## LaScSi2O7 [C2], at 8 GPa
GGA-PBEsol results
atomic volume: 11.9 Å3/atom